Ba-Rh-Ag compound Ba12Rh5Ag (C2/m) by r2SCAN+rVV10 => EFG tensor eigenvalue Vzz for Ag -4.19 ×10²¹ V/m², η of the EFG at Ag 0.04
Ca-In-Ga compound Ca2InGa2 (C2/m) by DFT (r2SCAN) => ωp 3.10 eV, root-mean-square Fermi velocity 5.10 ×10⁵ m/s, figure of merit ρ0λ 27.7 ×10⁻¹⁶ Ω m², minimum unscreened plasma frequency 2.34 eV, highest plasma frequency ωp in any direction 3.88 eV, resistivity scaling figure of merit ρλ for the best axis 17.4 ×10⁻¹⁶ Ω m²
LaRhP (lanthanum rhodium phosphide) (P213) by DFT (r2SCAN) => CIELAB lightness L* 78, redness (a*) -4, CIELAB b* 7, CIELAB chroma C* 8
Rh-Ir-Cu compound Rh2Ir3Cu (C2/c) by DFT (r2SCAN) => unscreened free-carrier plasma energy ħω_p 4.09 eV, smallest principal Drude plasma energy ħω_p 3.37 eV, −ε′/ε″ (633 nm) 0.89, total solar absorptance of an opaque surface 21 %, daylight transmission at 10 nm thickness 11 %, hyperbolic bandwidth 0.00 eV
Ag-Au-In compound Ag2Au3In2 (C2/m) by DFT (r2SCAN) => unscreened free-carrier plasma energy ħω_p 7.68 eV, smallest principal Drude plasma energy ħω_p 7.36 eV, −ε′/ε″ (633 nm) 1.5, total solar absorptance of an opaque surface 19 %, daylight transmission at 10 nm thickness 27 %, hyperbolic bandwidth 0.00 eV
K2ErYTe4 (P2/m) by r2SCAN+rVV10 => mh* (∥ a) 0.37 m0, m*h,b 0.37 m0, mh* (⊥ ab plane) 2.3 m0
ZrNbGaC (zirconium niobium gallium carbide) (P-6m2) by DFT (r2SCAN) => elastic stiffness constant C11 289 GPa, elastic stiffness constant C12 97.2 GPa, elastic stiffness constant C13 110 GPa, elastic stiffness constant C33 259 GPa, elastic stiffness constant C44 116 GPa
YTaCo2Sb2 (Pmn21) by DFT (r2SCAN) => electron effective mass m* 1.40 m0
SrCa4Co2N4 (strontium calcium cobalt nitride) (P4/ncc) by DFT (r2SCAN) => theoretical direct band gap 0.76 eV
Zr4CSe5 (C2/m) by DFT (r2SCAN) => CIELAB lightness L* 71, redness (a*) -7, CIELAB b* 7, CIELAB chroma C* 10
Ti-Ta-Mn compound Ti3TaMn8 (P3m1) by DFT (r2SCAN) => electronic density of states N(EF) with SO coupling 0.48 per eV per atom, cohesive energy per atom with spin-orbit coupling (SOC) 4.06 eV/atom
V-Mo compound V6Mo (C2/m) by DFT (r2SCAN) => EFG tensor eigenvalue Vzz for Mo 2.04 ×10²¹ V/m², η of the EFG at Mo 0.46, modulus of the molybdenum nuclear quadrupole coupling e²Qq/h 1.08 MHz, highest nuclear quadrupole resonance frequency of molybdenum 0.313 MHz